Simulation summary

reaction Ru(CH3)Cp(CO)2(g) + 16 O3(g) → Ru(s) + 6 CO2(g) + 2 CO(g) + 16 O2(g) + 4 H2O(g) by r2SCAN+rVV10//rev-vdW-DF2 (remark: this method missed its lab check, putting depositions too far uphill) => electronic reaction energy -60.33 eV, reaction free energy with each gas at 1 bar (200 °C) -67.65 eV, reaction free energy with each gas at 1 bar (300 °C) -69.22 eV, reaction free energy with each gas at 1 bar (400 °C) -70.75 eV
reaction Mo((CH3)3CN)2(N(CH3)2)2(g) + 3/2 CH3OH(g) → Mo(s) + 4 HCN(g) + 3/2 CO(g) + 8 CH4(g) by optB88-vdW//rev-vdW-DF2 (remark: this method missed its lab check, putting depositions too far uphill) => electronic reaction energy 4.49 eV, reaction free energy with each gas at 1 bar (200 °C) -4.15 eV, reaction free energy with each gas at 1 bar (300 °C) -5.73 eV, reaction free energy with each gas at 1 bar (400 °C) -7.30 eV
reaction Rh(Me-amd)(CO)2(g) + 5/2 O3(g) → Rh(s) + 2 HCN(g) + 3 CO(g) + 5/2 O2(g) + CH4(g) + 3/2 H2O(g), Me-amd: N,N'-dimethylacetamidinate by RPBE//rev-vdW-DF2 (remark: this method missed its lab check, putting depositions too far uphill) => electronic reaction energy -4.86 eV, reaction free energy with each gas at 1 bar (200 °C) -9.79 eV, reaction free energy with each gas at 1 bar (300 °C) -10.73 eV, reaction free energy with each gas at 1 bar (400 °C) -11.66 eV